DFT results

Q: What does PBEsol ΔSCF on r2SCAN+rVV10 geometries give for a Cl atom (in Cl3H2NTa; bonded to Ta; accepting an H bond from O; one of 3 alike) of the adsorbed product of the step O-TaCl4* + NH3 → O-TaCl3(NH2)* + HCl (earlier: TaCl5 binds at O-H and loses Cl as HCl) on α-cristobalite SiO2(101) with 4.9 Q³ silanols/nm² (coverage 0.61 per nm²) (remark: not checked against measurements; the product may have lower forms)?
A: The Cl 2p3/2 chemical shift referenced to gas-phase TaCl5, mean of 5 Cl bonded to Ta is -1.36 eV.

Q: What does PBEsol ΔSCF on r2SCAN+rVV10 geometries give for an N atom (in C12H29N3Ta; bonded to 2 C and Ta) of the adsorbed product of the step O-H* + Ta(NtBu)(NEt2)3 → O-Ta(NtBu)(NEt2)2* + HNEt2 on (-111)-oriented monoclinic HfO2 after surface hydroxylation (2.3 × 10¹⁴ terminal and 2.3 × 10¹⁴ bridging OH groups/cm²) (coverage 0.76 per nm²) (remark: its lab check passed, but had no case like this; the product may have lower forms)?
A: The BE(N 1s) relative to E_vac of the surface prior to adsorption (single-line experimental calibration) is 403.17 eV.